{"compound": "Sc2InN3", "space_group": "C2/m", "method": "PET-OMat-S (machine-learned potential)", "mean atomic volume [A^3/atom]": 12.0}
{"compound": "GeCrTe₃", "system": "2D slab, biaxially strained in plane by +2.4%", "method": "revPBE", "total magnetic moment per atom [μB per atom]": 0.60}
{"compound": "scandium indium gallium oxide ScIn₂GaO₆", "space_group": "R3, #146", "method": "r2SCAN", "remark": "doubtful: it includes the strain energy of another functional's geometry", "formation energy per atom [eV atom⁻¹]": -2.38}
{"compound": "PdSn intermetallic", "space_group": "Pnma, #62", "method": "PBEsol", "largest Sn–ligand distance in the first coordination shell [angstrom]": 2.801}
{"compound": "Au3SbBi2", "space_group": "P3m1", "method": "PBEsol", "mean atomic volume [A^3/atom]": 27.0}
{"compound": "tin zinc sulfide SnZnS₂", "space_group": "R3̄m, #166", "system": "+2% [0001] uniaxial strain", "method": "rev-vdW-DF2", "calculated direct gap E_g,dir [eV]": 0.892}
{"compound": "CoFe₃ intermetallic", "space_group": "P4/mmm, #123", "system": "(001)-plane biaxial strain: -0.75%", "method": "PBEsol", "mean atomic volume [A^3/atom]": 10.9}
{"compound": "HfSiCSn", "space_group": "P3m1, #156", "method": "SevenNet-l3i5 (machine-learned potential)", "C11 [GPa]": 165.7, "C12 [GPa]": 88.92, "C13 [GPa]": 53.74, "C33 [GPa]": 251.7, "C44 [GPa]": -17.41}
{"compound": "GaAl₂ intermetallic", "space_group": "P3̄m1, #164", "method": "r2SCAN", "N(E) within ~0.2 eV of E_F [states/eV per atom]": 0.360, "mean magnitude of the group velocity on the Fermi surface [10⁵ m/s]": 14.17}
{"compound": "HfSiC₂", "space_group": "P6₃mc, #186", "method": "r2SCAN", "mean atomic volume [A^3/atom]": 13.1}
{"compound": "silver tantalum antimonide AgTa₂Sb₃", "space_group": "P4̄m2, #115", "method": "PBEsol", "remark": "without LO-TO splitting", "ω_max(Γ) [cm^-1]": 208}
{"compound": "Sn2HfTe4Se2", "system": "sheet", "method": "LDA", "N(E) within ~0.2 eV of E_F [states/eV per atom]": 0.269}